DFT results

1. bare W(110) slab, (cyclopentadienyl)tris(dimethylamido)hafnium adsorbed on a full inhibitor layer of isopropanol (bound by iPrOH → C3H7O* + ½ H2; 4.0 per nm²), less one molecule per cell,, 1.48 nm² surface unit cell: optB88-vdW//r2SCAN+rVV10 (remark: not checked against measurements) adsorption energy of the intact molecule, negative when bound -0.93 eV
2. amorphous Si3N4 with 4.3 NH2 and 4.3 NH per nm², SiH3Cl adsorbed, 1.16 nm² cell: rev-vdW-DF2//r2SCAN+rVV10 (remark: not checked against measurements; one patch of a glass that a learned potential made; the slab has a lower form) adsorption energy of the intact molecule, negative when bound -0.80 eV
3. amorphous SiO$_{2}$ with 4.1 OH/nm², bis(ethylcyclopentadienyl)ruthenium adsorbed on a full inhibitor layer of butylphosphonic acid (bound by BuPO3H2 + OH* → PC4H10O3* + H2O; 3.4 per nm²), 1.45 nm² surface unit cell: optB88-vdW//r2SCAN+rVV10 (remark: not checked against measurements; one patch of a glass that a learned potential made; the slab has a lower form) adsorption energy of the intact molecule, negative when bound -1.16 eV
4. clean (001) surface of C54-TiSi$_{2}$, tetrakis(dimethylamido)hafnium adsorbed on a full inhibitor layer of butanethiol (bound by BuSH → C4H9S* + H*; 5.1 per nm²), less one molecule per cell,, 1.57 nm² surface unit cell: rev-vdW-DF2//r2SCAN+rVV10 (remark: not checked against measurements; includes a rearrangement of the surface; the slab has a lower form) adsorption energy of the intact molecule, negative when bound -0.57 eV
5. bare Cu(111), tricarbonyl(2,3-dimethylbutadiene)ruthenium adsorbed on a full inhibitor layer of 3-hexyne (bound by hexyne → C6H9* + ½ H2; 2.7 per nm²), less one molecule per cell,, 1.48 nm² cell: rev-vdW-DF2//r2SCAN+rVV10 (remark: not checked against measurements) adsorption energy of the intact molecule, negative when bound -0.73 eV
6. clean (100)-oriented TiN surface, tetrakis(dimethylamido)hafnium adsorbed on a full inhibitor layer of acetic acid (bound by AcOH → C2H3O2* + ½ H2; 5.6 per nm²), 1.78 nm² surface unit cell: optB88-vdW//r2SCAN+rVV10 (remark: not checked against measurements; its electronic state is in doubt) adsorption energy of the intact molecule, negative when bound -0.72 eV
7. bare Ru(0001), HfCl4 adsorbed on a full inhibitor layer of butanethiol (bound by BuSH → C4H9S* + ½ H2; 5.7 per nm²), 1.57 nm² cell: optB88-vdW//r2SCAN+rVV10 (remark: not checked against measurements) adsorption energy of the intact molecule, negative when bound -0.48 eV
8. bare Mo(110) slab, bis(tert-butylimido)bis(dimethylamido)molybdenum adsorbed on a full inhibitor layer of ethanol (bound by EtOH → C2H5O* + ½ H2; 5.9 per nm²), less one molecule per cell,, 1.54 nm² surface unit cell: r2SCAN+rVV10 (remark: not checked against measurements; the reference layer relaxed to a lower form) adsorption energy of the intact molecule, negative when bound -0.76 eV
9. Cu2O(100) with 5.6 bridging OH per nm² (a model of copper's native oxide), tricarbonyl(trimethylenemethane)ruthenium adsorbed on a full inhibitor layer of 3-hexyne (bound by hexyne + H* → C6H11*; 2.8 per nm²), less one molecule per cell,, 1.43 nm² cell: r2SCAN+rVV10 (remark: not checked against measurements) adsorption energy of the intact molecule, negative when bound -0.83 eV
10. amorphous Al2O3 with 7.2 OH per nm², WCl5 adsorbed on a full inhibitor layer of (dimethylamino)trimethylsilane (bound by SiMe3(NMe2) + H* → SiC3H9* + C2H7N; 2.7 per nm²), 1.11 nm² cell: rev-vdW-DF2//r2SCAN+rVV10 (remark: not checked against measurements; one patch of a glass that a learned potential made; the slab has a lower form) adsorption energy of the intact molecule, negative when bound -0.57 eV
11. hydroxylated m-ZrO$_{2}$($\bar{1}$11) slab carrying 4.5 bridging OH per nm², tricarbonyl(trimethylenemethane)ruthenium adsorbed on a full inhibitor layer of butylphosphonic acid (bound by BuPO3H2 + OH* → PC4H10O3* + H2O; 4.5 per nm²), 1.33 nm² surface unit cell: optB88-vdW//r2SCAN+rVV10 (remark: not checked against measurements; the reference layer relaxed to a lower form) adsorption energy of the intact molecule, negative when bound -0.79 eV
12. amorphous HfO$_{2}$ with 6.7 OH/nm², tricarbonyl(trimethylenemethane)ruthenium adsorbed on a full inhibitor layer of acetylacetone (enol) (bound by Hacac + OH* → C5H7O2* + H2O; 3.3 per nm²), less one molecule per cell,, 1.19 nm² surface unit cell: HSE06-D3(BJ)//r2SCAN+rVV10 (remark: not checked against measurements; one patch of a glass that a learned potential made) adsorption energy of the intact molecule, negative when bound -0.56 eV